DFT results

According to DD-PBE0 on HSE06 geometries, Mg on B's site next to a vacancy of N in h-BN (space group P63/mmc) (at the measured lattice, charge +1, spin 1/2, about Cs symmetry, nucleus: Mg with 3 N at 1.98 to 2.19 Å, part of the defect, 1.98 Å from the atom with the most spin) (remark: the isotropic part lacks core polarization) has an isotropic hyperfine constant a(²⁵Mg) of 11.7 MHz and a ²⁵Mg axial hyperfine parameter b (A∥ = a + 2b) of -0.91 MHz.

At the HSE06 hybrid DFT level, a defect pair of an Y-for-Al substitution and a Mg-for-Al substitution in α-aluminum(III) oxide (charge +1, spin 1, about C1 symmetry, nucleus: Mg with 5 O at 1.88 to 2.41 Å, part of the defect, 2.51 Å from the atom with the most spin) (remark: the isotropic part lacks core polarization) shows an isotropic hyperfine constant a(²⁵Mg) of 2.25 MHz and a ²⁵Mg axial hyperfine parameter b (A∥ = a + 2b) of -0.10 MHz.

According to HSE06 hybrid DFT, a defect pair of a Na-for-Mg substitution and a B-for-Mg substitution in magnesium monoxide (charge -1, spin 1/2, about Cs symmetry, nucleus: Mg with 6 O at 2.05 to 2.13 Å and 1 B at 2.53 Å, 2.53 Å from the atom with the most spin, mean of 2 alike) (remark: the isotropic part lacks core polarization) has an isotropic hyperfine constant a(²⁵Mg) of -4.31 MHz and a ²⁵Mg axial hyperfine parameter b (A∥ = a + 2b) of -0.14 MHz.

At the HSE06 hybrid DFT level, a defect pair of a Zr-for-In substitution and a Mg-for-In substitution in bixbyite diindium trioxide (charge +1, spin 1/2, on the In site with 6 O at a mean 2.18 Å and the In site with 6 O at a mean 2.19 Å, about C1 symmetry, nucleus: Mg with 6 O at 2.12 to 2.20 Å, part of the defect, 2.19 Å from the atom with the most spin) (remark: the isotropic part lacks core polarization) shows an isotropic hyperfine constant a(²⁵Mg) of 2.00 MHz and a ²⁵Mg axial hyperfine parameter b (A∥ = a + 2b) of -0.22 MHz.